Calculated properties

| compound | space group | system | method | remark | result |
|---|---|---|---|---|---|
| reduced-density amorphous InGaZnO<sub>4</sub> (ρ = 4.75 g cm⁻³) | - | In atom (neighbours O at 2.02, 2.03, 2.09 and 2.11 Å; nearest metal Zn at 2.97 Å; 2.18 Å from the defect) at an O vacancy (charge +2; the missing O was bonded to 2 In and 1 Zn; nearest metals In at 2.2 Å, Zn at 2.3 Å, In at 2.4 Å, Ga at 3.2 Å and In at 3.5 Å) | r2SCAN meta-GGA | not checked against measurements; a learned potential made the glass; includes a lasting rearrangement of the glass; without the cell's charged background, about 0.2 eV higher per unit of positive charge; with the core hole its sign may differ | initial-state In 1s binding-energy shift (relative to its element's mean in the defect-free film) 0.61 eV; initial-state In 1s binding-energy shift (relative to the same atom without the defect) 0.80 eV |
| PdTl<sub>2</sub> | #140 | after r2SCAN structural relaxation | r2SCAN meta-GGA | - | mean Fermi velocity 8.11 ×10⁵ m/s |
| SiOCH, modeled as methylated amorphous SiO<sub>2</sub> with 2.8 Si-CH<sub>3</sub> and 1.4 OH per nm² | - | reaction O-H* + Ru(EtCp)2 → O-Ru(EtCp)* + EtCpH (Ru(EtCp)2 = bis(ethylcyclopentadienyl)ruthenium) at a full inhibitor layer of (diethylamino)trimethylsilane (bound by SiMe3(NEt2) + H* → SiC3H9* + C4H11N; 0.7 per nm²), 1.45 nm² supercell, gas pressure 10 Pa | transition-state theory on ωB97M-V//r2SCAN+rVV10 | not checked against measurements; one patch of a glass that a learned potential made; the slab may have a lower form; with estimated vibrations | Arrhenius activation energy of the reaction from the adsorbed state (250 °C) 2.74 eV; log10 of the rate constant of the reaction from the adsorbed state in s⁻¹ (250 °C) -13.3; log10 of the reverse rate constant in s⁻¹ (250 °C) 6.5; Arrhenius activation energy of desorption of the gaseous product (250 °C) 1.14 eV; log10 of the rate constant of desorption of the gaseous product in s⁻¹ (250 °C) 8.2; log10 of the reaction probability per collision (250 °C) -24.2 |
| the reaction Ni(CH3C(O)CHC(CH2)O)(acac)* → Ni(acac)* + CH3C(O)CHC(CH2)O* on Ni(111) | - | acac: acetylacetonate | harmonic transition-state theory on RPBE//rev-vdW-DF2 | - | log10 of the forward rate constant in s⁻¹ (200 °C) 6.8; log10 of the forward rate constant in s⁻¹ (300 °C) 8.0; log10 of the forward rate constant in s⁻¹ (400 °C) 8.8; log10 of the backward rate constant in s⁻¹ (300 °C, per site at unit coverages) 1.9 |
| perovskite cell of 4 SrTiO<sub>3</sub> units with 1 of its titanium atoms replaced by carbon | - | stress-free, space group P1, pseudocubic axes a ≤ b ≤ c | PBEsol on r2SCAN+rVV10 geometries | this method missed its lab check | optical permittivity along a 4.62; optical permittivity along b 4.74; optical permittivity along c 4.79 |
| NH/TiN(111) (1 ML, adsorbed at the next-layer N sites) | - | butanethiol adsorbed, 0.93 nm² supercell, gas pressure 10 Pa | transition-state theory on r2SCAN+rVV10 | not checked against measurements | log10 of the equilibrium fractional coverage by the intact molecule, ignoring reactions (250 °C) -8.0 |
| Ti at the Σ13 (510)[001] symmetric tilt grain boundary in fcc Cu | - | one solute atom per 0.98 nm² | DFT (PBEsol) | only its sign in r2SCAN was checked against measurements | Rice-Wang change in the work of separation per solute atom (negative if embrittling) (solute at its most stable site on either fracture surface) 0.58 eV |
| monolayer H-terminated Si(111) (one H per top Si atom) after uptake of a further 5.2 H atoms per nm² | - | reaction 1/2 H2(g) → H(surface), lateral cell area of 1.15 nm² | r2SCAN+rVV10 | this method missed its lab check on metals; a rebuilt layer, which a real surface needn't reach | mean reaction energy (from zero up to this coverage) 0.09 eV; mean reaction energy (from 3.5 per nm² up to this coverage) -0.23 eV |
| the reaction CH2CH(CH2)O* → CH2CHCH2* + O* on Ir(211) | - | - | harmonic transition-state theory on optB88-vdW//rev-vdW-DF2 | the same calculation in rev-vdW-DF2 missed its lab check on barriers | log10 of the forward rate constant in s⁻¹ (200 °C) 6.3; log10 of the forward rate constant in s⁻¹ (300 °C) 7.6; log10 of the forward rate constant in s⁻¹ (400 °C) 8.5; log10 of the backward rate constant in s⁻¹ (300 °C, per site at unit coverages) -6.3 |
| Mo(CH<sub>2</sub>CHCH<sub>2</sub>)(CO)(ads) → Mo(CH<sub>2</sub>CHCH<sub>2</sub>)(ads) + CO(ads) on Mo(110) | - | - | rev-vdW-DF2 | this method missed its lab check | activation barrier from the adsorbed reactant 0.98 eV |
| oxidative addition Ru(CO)<sub>4</sub>(g) + CH<sub>3</sub>OH(g) → RuH(CH<sub>3</sub>O)(CO)<sub>4</sub>(g) | - | - | transition-state theory with Eckart tunneling on r2SCAN-D4//ωB97X-D3(BJ) | the same calculation in ωB97M-V missed its lab check on rates; may be far slower at low pressure | log10 of the rate constant in cm³ molecule⁻¹ s⁻¹ (100 °C, high-pressure limit) -21.7; log10 of the rate constant in cm³ molecule⁻¹ s⁻¹ (200 °C, high-pressure limit) -20.2; log10 of the rate constant in cm³ molecule⁻¹ s⁻¹ (300 °C, high-pressure limit) -19.2; log10 of the rate constant in cm³ molecule⁻¹ s⁻¹ (400 °C, high-pressure limit) -18.5 |
| Ag-doped (11-21)[1-100] symmetric tilt GB in hcp Ru | - | solute concentration at the boundary of 1 atom/0.84 nm² | RPBE | only its sign in r2SCAN was checked against measurements | Rice-Wang change in the work of separation per solute atom (negative if embrittling) (solute at its most stable site on either fracture surface) -2.05 eV |
| ruthenium aluminide (RuAl) | #221 | vacancy-assisted Mn migration, substituting for Al, as a complex with a vacant Al site | r2SCAN meta-GGA | not checked against measurements; the vacancy wasn't relaxed in its final electronic state | solute-vacancy binding energy (positive if they attract) 0.01 eV |
| Ti(CH<sub>3</sub>)Cl<sub>3</sub>* on γ-TiAl(110) with Al termination | - | - | rev-vdW-DF2 | - | shortest bond from adsorbate Ti to surface Ti 2.74 Å; shortest bond from adsorbate Ti to surface Al 2.76 Å; shortest bond from adsorbate C to surface Al 2.16 Å; shortest bond from adsorbate Cl to surface Al 2.34 Å; Ti-C bond length within the adsorbate 2.33 Å; longest C-H bond length within the adsorbate 1.11 Å |
| isolated slab with 8 metal-atom layers built from bulk ferroelectric Pca21 ZrO<sub>2</sub> in the (011) orientation | - | polar direction c, strained -3% along both in-plane directions, compensating ions added per 36 Å² cell: 1 OH⁻ on the positive side, 1 H⁺ on the negative side | r2SCAN+rVV10 | not checked against measurements; it may have no barrier to the lower form; only metastable | mean cation Bader charge in cation layer 7 (counted from the polarization's positive face) 2.68 e; mean cation Bader charge in cation layer 8 (counted from the polarization's positive face) 2.63 e |
| adsorbed layer of nitrogen atoms on ScSi(010) (Sc/Si-terminated, unit cell with c < a < b) | - | simulation cell of 1.16 nm² in the surface plane | rev-vdW-DF2 | the surface itself rearranges; the thin slab's top layer has slid | work function (13.8 per nm²) 2.92 eV; mean Bader charge per adsorbate (13.8 per nm²) -2.06 e |
| gas-phase reaction InH2(NEt2) → InH2(NHEt) + C2H4 | - | - | transition-state theory on ωB97M(2)//PBE0-D3(BJ) | not checked against measurements | log10 of the high-pressure rate constant in s⁻¹ (200 °C) -17.3; log10 of the high-pressure rate constant in s⁻¹ (300 °C) -11.9; log10 of the high-pressure rate constant in s⁻¹ (400 °C) -8.1 |
| ScAl<sub>7</sub>N<sub>8</sub> | #8 | C<sub>Al</sub>, ordered alloy, Wyckoff position 2a, coordinated by 4 N at an average distance of 1.91 Å | r2SCAN with HSE06 band edges | such peaks were too low in GaN; this method missed its lab check on levels | emission peak if radiative (hole capture at charge -1) 2.23 eV |
| gaseous Ru(acac)3⁺ | - | triplet, cation of: tris(acetylacetonato)ruthenium | ωB97X-D3(BJ) | - | zero-point energy 9.335 eV |
| amorphous TiO<sub>2</sub> surface bearing 4.1 OH groups per nm² | - | dicarbonyl(cyclopentadienyl)(ethyl)ruthenium adsorbed, lateral cell area: 1.46 nm² | HSE06-D3(BJ)//r2SCAN+rVV10 | not checked against measurements; one patch of a glass that a learned potential made | molecular adsorption energy (negative if bound) -1.17 eV |
| the reaction Ta(HN(CH3)2)(N(CH3)2)3(NH)* → Ta(N(CH3)2)3(NH)* + HN(CH3)2* on N-terminated ε-TaN(10-11) | - | - | rev-vdW-DF2 | - | Ta-N distance in the transition state (breaking bond) 3.01 Å; magnitude of the transition state's imaginary frequency (rigid slab) 53 cm-1; net Bader charge on the adsorbate in the transition state -0.37 e; zero-point correction to the forward barrier -0.04 eV |
| amorphous In-Ga oxide (In:Ga = 1:1) | - | hydroxyl's O at an O vacancy holding two H (charge +2) | LAK ΔSCF on r2SCAN geometries | a learned potential made the glass; without the cell's charged background, about 0.2 eV higher per unit of positive charge; some sites aren't minima in HSE06 | core-level O 1s binding-energy shift (relative to its element's mean in the defect-free film, mean over 4 sites) 1.67 eV; core-level O 1s binding-energy shift (relative to its element's mean in the defect-free film, lowest of 4 sites) 1.54 eV; core-level O 1s binding-energy shift (relative to its element's mean in the defect-free film, highest of 4 sites) 1.78 eV |
| bare Mo(110) versus α-cristobalite SiO2(101) with 4.9 Si-H per nm² | - | initial uptake of MoOCl4 with no inhibitor, p<sub>precursor</sub> = 10 Pa | transition-state theory on r2SCAN+rVV10 (no better than guessing on published processes) | this method missed its lab check on sticking probabilities; first steps on ideal surfaces, not a film's selectivity; the limits are for a further step that takes 1 s or no time; this approach missed its lab check on selectivity; uptake on Mo(110) may be too high | lower limit of log10 of the uptake rate on Mo(110) over that on H-terminated cristobalite (250 °C) 11.3; lower limit of log10 of the uptake rate on Mo(110) over that on H-terminated cristobalite (400 °C) 9.8; lower limit of log10 of the uptake rate on Mo(110) over that on H-terminated cristobalite (550 °C) 8.8; upper limit of log10 of the uptake rate on Mo(110) over that on H-terminated cristobalite (250 °C) 13.4; upper limit of log10 of the uptake rate on Mo(110) over that on H-terminated cristobalite (400 °C) 14.1; upper limit of log10 of the uptake rate on Mo(110) over that on H-terminated cristobalite (550 °C) 14.8 |
| gaseous CrBr3 | - | name: chromium tribromide | ωB97X-D3(BJ) | - | Hirshfeld charge on the Cr atom 0.47 e; Hirshfeld charge on each Br atom -0.16 e; Hirshfeld spin population on the Cr atom 3.02; Hirshfeld spin population on each Br atom -0.01 |
| free pair of neutral copper atoms | - | head-on impact, CM-frame energies, lowest electronic state obtained | scalar-relativistic ωB97M-V | not checked against measurements | distance of closest approach (at 1 eV) 1.692 Å; distance of closest approach (at 3 eV) 1.600 Å; distance of closest approach (at 10 eV) 1.427 Å; distance of closest approach (at 30 eV) 1.222 Å; distance of closest approach (at 100 eV) 0.976 Å; distance of closest approach (at 300 eV) 0.760 Å |
| amorphous indium gallium zinc oxide (In:Ga:Zn = 3:2:1 in atomic ratio) with interstitial oxygen | - | where at net charge 0 the defect is a peroxide dumbbell, its two O ends bound to In at 2.12/2.18 Å and 2.19/2.25 Å respectively | r2SCAN meta-GGA | a learned potential made the glass; not checked against measurements, and a related check on crystals missed; the RPA puts such levels lower in energy; one site in one model | transition level below conduction band (0/-2) 0.46 eV |
| unsupported 6-cation-layer HfO<sub>2</sub> (010) slab cleaved from the monoclinic P21/c phase | - | substitutional NH on O sites, 1 per side per 26 Å² cell | r2SCAN+rVV10 | not checked against measurements; sensitive to the arrangement of H; the k-mesh can miss a band edge | ionisation energy (mean of both faces) 6.51 eV; electron affinity (mean of both faces) 2.76 eV; calculated band gap (counting any surface states) 3.8 eV |
| the gas-phase dissociative ionization e⁻ + Fe(CO)4(NH3) → Fe(CO)3(NH3) + CO⁺ + 2 e⁻ | - | - | r2SCAN-D4//ωB97X-D3(BJ) | not checked against measurements; the double hybrid and the other functionals disagree | thermochemical threshold energy at 0 K 15.30 eV |
| polar orthorhombic (Pca21) ZrO2 with C on 6.25% of the cation sites | - | stress-free, one quasi-random Zr30C2O64 cell, single domain, axis 1 the long one and 3 along the polarization as counted from fluorite | DFT (PBEsol) | not checked against measurements | piezoelectric constant d33 -0.6 pm/V; piezoelectric constant d31 -2.5 pm/V; piezoelectric constant d32 -2.5 pm/V; piezoelectric constant d15 -2.8 pm/V; piezoelectric constant d24 8.7 pm/V; piezoelectric constant d33,f of a clamped film (along c) -2.28 pm/V |
| dissociation of adsorbed CH<sub>3</sub>C(CH<sub>2</sub>)NCCHN into adsorbed CH<sub>3</sub>C(CH)NCCHN and H on the Al/Co-terminated CoAl(110) surface | - | - | RPBE//rev-vdW-DF2 | not checked against measurements | reaction energy (each species adsorbed separately) -0.43 eV |
| gas-phase reaction TiCl3(O2CH) → TiHCl3 + CO2 | - | - | CCSD(T)//PBE0-D3(BJ) | not checked against measurements | reaction enthalpy at 298 K 132.9 kJ/mol |
| MoO<sub>2</sub>Cl<sub>2</sub> on F-terminated wurtzite ZnO(10-10), 11.9 F per nm² | - | coverage 0.75 per nm², reacted: split into MoO2Cl (on F, O and Zn) and Cl (on Zn), 1 Mo-Cl bond opened | RPBE-D3//r2SCAN+rVV10 | not checked against measurements; the surface is metastable, as it has a lower form; other products may be lower | reactive adsorption energy from the gas (negative if exothermic) -0.88 eV |